First-principles data

[harmonic transition-state theory on rev-vdW-DF2] Ti(NH)F3(ads) → Ti(NH)F2(ads) + F(ads) on TiN(100) with mixed N/Ti termination (remark: this method missed its lab check on barriers): log10(kf/s⁻¹) at 200 °C = -3.3, log10(kf/s⁻¹) at 300 °C = -0.3, log10(kf/s⁻¹) at 400 °C = 1.8, log10 kb (s⁻¹ per site, unit coverages) at 300 °C = 5.6
[harmonic transition-state theory on r2SCAN+rVV10//rev-vdW-DF2] the reaction Cu(hfac)2* → Cu(hfac)* + hfac* on Al-terminated θ-CuAl2(001) precovered with 3.8 C2H5 per nm², 1.83 nm² cell, hfac: hexafluoroacetylacetonate (remark: the same calculation in rev-vdW-DF2 missed its lab check on clean surfaces' barriers; the surface itself rearranges; may be too fast, as any rise to the separated fragments isn't counted; further bonds break past the saddle): log10(kf/s⁻¹) at 200 °C = 7.6, log10(kf/s⁻¹) at 300 °C = 8.3, log10(kf/s⁻¹) at 400 °C = 8.8, log10 γ (reaction probability per gas-phase collision with the surface, no blocking by the layer, 300 °C) = 0.0